First-principles data

With DFT (r2SCAN), we obtain for Na3Ca3AlP4 (space group P6_3mc, no. 186) a magnetic moment per atom of 0.00 μB/atom.
Calculations on Cs2YInF6 (space group Fm-3m, no. 225) with DFT (r2SCAN) yield a magnetic moment per atom of 0.00 μB/atom.
Calculations on Ni2GeO4 (space group Fd-3m) with DFT (PBE) yield a magnetic moment per atom of 0.00 μB/atom.
Calculations on RbF2 (space group I4/mmm, no. 139) with PBE0 yield a magnetic moment per atom of 0.00 μB/atom.
With DFT (r2SCAN), we obtain for CaMg3CdTe5 (space group R3m, no. 160) a magnetic moment per atom of 0.00 μB/atom.
With DFT (PBE), we obtain for Y2CrVO6 (space group P2_1/c, no. 14) a magnetic moment per atom of 0.00 μB/atom.
Calculations on RbLa2Pt3As3 (space group P-6m2) with DFT (r2SCAN) yield a magnetic moment per atom of 0.00 μB/atom.
Calculations on RuB2 (space group Pmmn) with DFT (PBE) yield a magnetic moment per atom of 0.00 μB/atom.
With DFT (r2SCAN), we obtain for spinel ZnGa2O4 a magnetic moment per atom of 0.00 μB/atom.
Calculations on ThReOsP2 (space group P4/nmm) with DFT (r2SCAN) yield a magnetic moment per atom of 0.00 μB/atom.
Calculations on K2LaTa2O7 (space group I4/mmm, no. 139) with DFT (r2SCAN) yield a magnetic moment per atom of 0.00 μB/atom.
With optB86b-vdW, we obtain for ilmenite NaSbO3 (space group R-3) a magnetic moment per atom of 0.00 μB/atom.